{"compound": "amorphous Si3N4, surface groups: 4.3 NH2/nm² + 4.3 NH/nm²", "system": "reaction N-H* + EtI → N-C2H5* + HI (EtI = iodoethane), A = 1.16 nm² per cell", "method": "rev-vdW-DF2//r2SCAN+rVV10", "remark": "r2SCAN+rVV10 missed its lab check on barriers; its edge-sharing tetrahedra may be unusually reactive; one patch of a glass that a learned potential made; the slab has a lower form", "activation barrier (from the adsorbed state) [eV]": 1.17, "transition-state energy (relative to the separated reactants) [eV]": 0.65}
{"compound": "clean (10-10)-oriented GaN surface", "system": "reaction Ga(CH3)3(g) → Ga(CH3)2* + CH3* (dissociative adsorption; Ga(CH3)2 goes to the N atom and CH3 to the Ga atom) at two top atoms that surface each other across a trough (bare Ga and bare N), A = 1.32 nm² per surface cell", "method": "r2SCAN+rVV10", "remark": "this method missed its lab check on barriers", "activation barrier (from the adsorbed state) [eV]": 0.02, "transition-state energy (relative to the separated reactants) [eV]": -1.65, "reverse barrier [eV]": 0.36}
{"compound": "H-terminated Ge(111) (one H per surface Ge atom)", "system": "etch step (*Ge)3GeH + H2O(g) + NH3(g) → (*Ge)3Ge(OH) + H2(g) + NH3(g) (H2O replacing H, with NH3 as the proton's relay), simulation cell of 1.25 nm²", "method": "HSE06-D3(BJ)//r2SCAN+rVV10", "remark": "r2SCAN+rVV10 missed its lab check on barriers", "activation barrier (from the adsorbed state) [eV]": 1.45, "transition-state energy (relative to the separated reactants) [eV]": 0.90, "reverse barrier (from the adsorbed products) [eV]": 1.11}
{"compound": "adsorbate-free MgO(100)", "system": "etch step Br2(g) → Br (on 1 Mg) + Br (on 1 O) (Br2 breaking its Br-Br bond), simulation cell of 1.41 nm²", "method": "r2SCAN+rVV10", "remark": "not checked against measurements", "activation barrier (from the adsorbed state) [eV]": 1.06, "transition-state energy (relative to the separated reactants) [eV]": 0.17, "overall barrier (largest rise from any state to a later one) [eV]": 1.06}
{"compound": "amorphous Al2O3 with 7.2×10¹⁴ OH/cm²", "system": "reaction [C5H7O2]* + Mo(PhEt)2 → [C5H7O2]Mo(PhEt)* + PhEt (Mo(PhEt)2 = bis(ethylbenzene)molybdenum) at a full inhibitor layer of acetylacetone (enol) (bound by Hacac + OH* → C5H7O2* + H2O; 3.6 per nm²), A = 1.11 nm² per cell", "method": "rev-vdW-DF2//r2SCAN+rVV10", "remark": "not checked against measurements; crowded by its periodic images; from a constrained structure, not a true saddle; one patch of a glass that a learned potential made; the slab has a lower form; the top may be a constrained point on the way into the layer; the true top may be higher", "activation barrier (from the adsorbed state) [eV]": 2.52}
{"compound": "Hf2Si2O5N2 in non-crystalline form", "system": "reaction Hf-N + NH3 → Hf-NH2 + H-N of one molecule with one Hf-N bond, single typical site: bond length 2.33 Å, Hf under attack with 6 O and 1 N neighbors, departing N with 1 Si and 3 Hf neighbors and angles to the bond of 90°, 101° and 114°", "method": "rev-vdW-DF2 on r2SCAN+rVV10 geometries", "remark": "barely checked against measurements; a learned potential made the glass; other bonds change too; probably about 0.2 eV too low, to judge by coupled cluster on molecules; the search is unsure in glasses with a metal; includes the molecule's move from another atom, where it may react more easily", "activation barrier (from the molecule's lowest state beside the bond) [eV]": 1.47}
{"compound": "hydroxylated monoclinic ZrO2(001), with 7.5 bridging OH per nm²", "system": "etch step *Zr + *OH + HCl(g) → *Zr-Cl + H2O(g) (HCl turning OH into H2O), simulation cell of 1.07 nm²", "method": "r2SCAN+rVV10", "remark": "not checked against measurements; no saddle was found; the barrier from the intact adsorbed state is unknown", "activation barrier (from the start of the path) [eV]": 0.00}
{"compound": "pristine Mo(110)", "system": "reaction MoOCl4 → MoCl4* + O* at a full inhibitor layer of aniline (bound by aniline → C6H6N* + ½ H2; 2.6 per nm²), A = 1.54 nm² per cell", "method": "rev-vdW-DF2//r2SCAN+rVV10", "remark": "not checked against measurements; from a constrained structure, not a true saddle; the adsorbed precursor is ionized, so this holds only at about one per cell", "activation barrier (from the adsorbed state) [eV]": 1.66}
{"compound": "otherwise H-terminated Si(001)-(2×1)", "system": "reaction Si2H5* → SiH* + SiH4(g) (elimination from an adsorbed fragment; the group's SiH3 leaves with one of its own H atoms) at the two atoms of one dimer (Ge-Si2H5 and Ge-H), A = 2.36 nm² per surface cell", "method": "ωB97M-V//r2SCAN+rVV10", "remark": "not checked against measurements", "activation barrier (from the start of the path) [eV]": 1.88, "reverse barrier (from an intermediate) [eV]": 0.07, "overall barrier (largest rise from any state to a later one, desorption included) [eV]": 2.05}
{"compound": "Si(001)-(2×1):H surface with SB steps of the rebonded type, bare only at the reaction site", "system": "reaction AsH2C(CH3)3(g) → AsHC(CH3)3* + H* (dissociative adsorption) at two neighbouring rebonded atoms at a step's foot (bare Si and bare Si), A = 4.73 nm² per surface cell", "method": "RPBE//r2SCAN+rVV10", "remark": "r2SCAN+rVV10 missed its lab check on barriers; a lower path may exist", "activation barrier (from the adsorbed state) [eV]": 0.09, "transition-state energy (relative to the separated reactants) [eV]": -0.36, "reverse barrier [eV]": 1.61}
{"compound": "dried amorphous SiO2, with strained, exposed Si and 1.4 free OH per nm²", "system": "reaction O-H* + SiHCl3 → O-SiHCl2* + HCl, 1.45 nm² cell", "method": "optB88-vdW//r2SCAN+rVV10", "remark": "r2SCAN+rVV10 missed its lab check on barriers; a higher saddle may lie on the way; one patch of a glass that a learned potential made; the slab has a lower form", "activation barrier (from the adsorbed state) [eV]": 0.95, "transition-state energy (relative to the separated reactants) [eV]": 0.22}
{"compound": "pristine W(110) surface", "system": "etch step HCl(g) → Cl (on 3 W) + H (on 3 W) (HCl breaking its H-Cl bond), surface area of 1.13 nm² per cell", "method": "r2SCAN+rVV10", "remark": "not checked against measurements; no saddle was found", "activation barrier (from the start of the path) [eV]": 0.00}
{"compound": "otherwise clean Si(001)-2×1 with one As atom substituted at the nearest equivalent top-layer site that is not bonded to the site", "system": "reaction Cl* + H* → HCl(g) (recombinative desorption) at the two atoms of one dimer (Si-Cl and Si-H), A = 2.36 nm² per surface cell", "method": "HSE06-D3(BJ)//r2SCAN+rVV10", "remark": "r2SCAN+rVV10 missed its lab check on barriers; the saddle may be that of another motion", "activation barrier [eV]": 2.71, "reverse barrier (from the adsorbed products) [eV]": 0.05, "overall barrier (largest rise from any state to a later one, desorption included) [eV]": 2.89}
{"compound": "amorphous WO3 surface bearing 4.1 OH groups per square nanometer, a model of the native oxide on W metal", "system": "reaction butanal → butanal* (bound by its C and its O), A = 1.46 nm² per cell", "method": "r2SCAN+rVV10", "remark": "this method missed its lab check on barriers; a higher saddle may lie on the way; an unconfirmed saddle; one patch of a glass that a learned potential made", "activation barrier (from the adsorbed state) [eV]": 0.95, "transition-state energy (relative to the separated reactants) [eV]": -0.13}
{"compound": "α-AlF3 (01-12) surface with one additional AlF3 unit on it", "system": "ligand transfer F* + Al(CH3)3 → CH3* + AlF(CH3)2, which hands CH3 to the added Al atom (originally bonded to 5 F), surface area of 1.92 nm² per cell", "method": "rev-vdW-DF2//r2SCAN+rVV10", "remark": "r2SCAN+rVV10 missed its lab check on barriers; a higher saddle may lie on the way; much of the barrier may be the way back from a partly reacted state; the barrier may be largely the molecule's release from another site", "activation barrier (from the adsorbed state) [eV]": 1.38, "transition-state energy (relative to the separated reactants) [eV]": -0.24, "reverse barrier (from the adsorbed products) [eV]": 2.01, "overall barrier (largest rise from any state to a later one, desorption included) [eV]": 1.87}
{"compound": "H-terminated In0.5Ga0.5P(001)-(2×2)", "system": "reaction AsH3(g) + H* → AsH2* + H2(g) (exchange with a surface group; the molecule's H atom bonds to the surface group's H atom, and the rest of the molecule stays on the surface) at a surface P atom, a single H on every dimer, surface cell of 1.28 nm²", "method": "HSE06-D3(BJ)//r2SCAN+rVV10", "remark": "not checked against measurements; one random arrangement of the alloy", "activation barrier (from the adsorbed state) [eV]": 1.48, "transition-state energy (relative to the separated reactants) [eV]": 1.01, "reverse barrier (from the adsorbed products) [eV]": 0.74, "overall barrier (largest rise from any state to a later one, desorption included) [eV]": 1.48}